compound  symmetry  case  theory  result
Pt₁₀CdIn  Cmmm  (001) in-plane biaxial strain of +1.6%  PBEsol  density of states within about 0.4 eV of the Fermi level 0.858 states/eV per atom; energy relative to the unstrained cell 4.781 meV/atom; mean in-plane stress, positive in tension 2.948 GPa
V₆WPd  Pmmm  -  r2SCAN  density of states within about 0.4 eV of the Fermi level 0.833 states/eV per atom; energy relative to the I4/mmm order -30.15 meV/atom
Rh₄NiAuZn₆  I4/mmm  -  r2SCAN  density of states within about 0.4 eV of the Fermi level 0.396 states/eV per atom
AuSnSb  P2₁3  (001) in-plane biaxial strain of +1%  HSE06  density of states within about 0.4 eV of the Fermi level 0.301 states/eV per atom
Pd₉HfPb₂  P3̄m1  -  r²SCAN+rVV10  density of states within about 0.4 eV of the Fermi level 0.220 states/eV per atom
LuCu₂O₄  I4₁/a  +2% uniaxial deformation along [001]  BEEF-vdW  density of states within about 0.4 eV of the Fermi level 0.370 states/eV per atom; spin polarisation near the Fermi level 37.36 %; largest spin moment on one atom 0.246 μB
copper(II) molybdate-III  -  -  PBEsol  density of states within about 0.4 eV of the Fermi level 0.332 states/eV per atom; largest spin moment on one atom 0.000 μB
WFeB₂  Pnma  -  PBEsol  density of states within about 0.4 eV of the Fermi level 0.460 states/eV per atom
Hf3TiC2S2  P-3m1  P-3m1 order with 20% unlike pairs  AM05  density of states within about 0.4 eV of the Fermi level 0.237 states/eV per atom
MnFe₃Ni₁₂  P4/mmm  at the lattice parameters of MnPd₃Ni₁₂  r²SCAN+rVV10  density of states within about 0.4 eV of the Fermi level 0.556 states/eV per atom; spin polarisation near the Fermi level -46.89 %; largest spin moment on one atom 3.754 μB
HfPdFeGa  I4̄m2  under +3.6% shear between [001] and [110]  r2SCAN  density of states within about 0.4 eV of the Fermi level 0.585 states/eV per atom; largest spin moment on one atom 2.043 μB; energy relative to the unstrained cell 4.694 meV/atom; shear stress 2.770 GPa
Pd3Ni13  P-6m2  -  HSE06  density of states within about 0.4 eV of the Fermi level 0.395 states/eV per atom; spin polarisation near the Fermi level -49.10 %; largest spin moment on one atom 1.125 μB
TaWNb₂S₈  P3m1  -  r2SCAN  density of states within about 0.4 eV of the Fermi level 0.501 states/eV per atom
Ni₃GeS₄  Amm2  -  r2SCAN  density of states within about 0.4 eV of the Fermi level 0.742 states/eV per atom; energy relative to the I-42m order 27.64 meV/atom
Ni₂Se₃S  C2/m  C2/m chemical order, 42% hetero-pairs  LDA  density of states within about 0.4 eV of the Fermi level 0.499 states/eV per atom
Ni₆Ag₂Sn₄BiSb  P1  -  HSE06  density of states within about 0.4 eV of the Fermi level 0.335 states/eV per atom